Calculated properties

- clean Rh(111), surface Rh atom (bonded to 9 Rh, and to N of the adsorbate; 0.1 Å above the adsorbate-free surface's top heavy atom; one of 3 alike) beside adsorbed atomic N, θ = 1.01 nm⁻²: r2SCAN ΔSCF on r2SCAN+rVV10 geometries Rh 3d5/2 core-electron binding energy (CEBE) from E<sub>F</sub> on a scale anchored to one measured line 307.30 eV, Rh 3d5/2 binding energy shift relative to the substrate peak 0.08 eV, Rh 3d5/2 initial-state shift vs. the substrate line -0.08 eV, final-state component of the Rh 3d5/2 CLS (referenced to the substrate line) 0.16 eV